Na₃Mg(CO₃)(PO₄) (P2₁/m) | r2SCAN | m_h* along a 7.0 m₀ | m*_h,b 11 m₀ | m_h* along c 30 m₀
Li₇Ca₂CuN₄ (Imm2) | r2SCAN | m_h* along a 0.58 m₀ | m*_h,b 4.5 m₀
C6H12N4OS (P-1) | r²SCAN+rVV10 | effective hole mass 17° away from the [10−1] direction 4.4 m₀ | hole effective mass m_h* at 22° from the b* axis 7.3 m₀ | effective hole mass 18° away from the [111] direction 14 m₀
Rb2Na3InBr6 (C2/m) | r²SCAN+rVV10 | valence-band hole effective mass at an angle of 23° to c 0.81 m₀ | effective hole mass 12° away from the [101] direction 1.8 m₀ | m*_h,b 3.9 m₀
Au₂F₅ (P-1) | r2SCAN | valence-band hole effective mass at an angle of 11° to c 1.2 m₀ | hole effective mass at 22° from the a* axis 3.4 m₀ | effective hole mass 11° away from the [110] direction 6.6 m₀
Ba3U2VO9 (P-3m1) | r²SCAN+U | hole effective mass in the ab plane 4.9 m₀
AlZrBr7 (Pc) | r²SCAN+rVV10 | hole effective mass at 15° from the a* axis 9.8 m₀ | m*_h,b 10 m₀ | valence-band hole effective mass at an angle of 15° to c 19 m₀
Rb₄ZrS₄ (P4₂/nmc) | r²SCAN+rVV10 | hole effective mass in the ab plane 5.0 m₀ | m_h* along c 9.9 m₀
Li4CoPtO6 (C2) | r²SCAN+U | m_h* along c 2.8 m₀ | m*_h,b 2.9 m₀ | effective hole mass m_h along the reciprocal axis a* 3.2 m₀
BaCuSbSe₃ (Pbam) | r²SCAN+rVV10 | m*_h,b 1.4 m₀ | m_h* along c 2.5 m₀ | m_h* along a 7.9 m₀
C₂H₅N₅ (P3₁) | r²SCAN+rVV10 | hole effective mass in the ab plane 10 m₀ | m_h* along c 8.4 m₀
K3PrBi2Se6 (C2/m) | r²SCAN+rVV10 | m_h* along a 0.69 m₀ | m*_h,b 0.71 m₀
RbAmW₂O₈ (C2/c) | r2SCAN | m*_h,b 30 m₀ | effective hole mass m_h along the reciprocal axis a* 49 m₀
V₅Se₄S₄ (C2/m) | r2SCAN | m_h* (16° from c*) 0.92 m₀ | hole mass 16° off the a-axis 3.9 m₀ | m*_h,b 5.3 m₀
MgTiNi₂Sb₂ (I-42d) | r2SCAN | hole effective mass in the ab plane 0.85 m₀ | m_h* along c 0.84 m₀
GdPoCl (P4/nmm) | r²SCAN+rVV10 | hole effective mass in the ab plane 0.32 m₀ | m_h* along c 2.2 m₀
CaCo₂(P₂O₇)₂ (P1) | r²SCAN+U | effective hole mass 17° away from the [110] direction 7.4 m₀ | effective hole mass 21° away from the [1−10] direction 19 m₀ | m_h* (18° from c*) 31 m₀
Rb₃NaZn₂F₈ (P-3m1) | r2SCAN | hole effective mass in the ab plane 10 m₀
BeSnAsP (I2₁2₁2₁) | r2SCAN | m_h* along a 0.25 m₀ | m*_h,b 0.37 m₀ | m_h* along c 0.39 m₀
Ba₇H₁₂At₂ (P-6) | r2SCAN | hole effective mass in the ab plane 3.5 m₀ | m_h* along c 0.77 m₀
Ag4SF (P-1) | r2SCAN | m_h* (11° from c*) 0.48 m₀ | effective hole mass 7° away from the [110] direction 0.57 m₀ | effective hole mass 11° away from the [1−10] direction 1.5 m₀
Cs2Cu3VF12 (C2/m) | r²SCAN+U | m_h* (2° from c*) 7.2 m₀ | hole mass 2° off the a-axis 36 m₀ | m*_h,b 38 m₀
AgCrGeS₃ (Cmcm) | r2SCAN | m*_h,b 1.1 m₀ | m_h* along c 1.5 m₀ | m_h* along a 2.8 m₀
SrSO₃ (Pnma) | r2SCAN | m_h* along c 2.2 m₀ | m*_h,b 4.1 m₀ | m_h* along a 8.9 m₀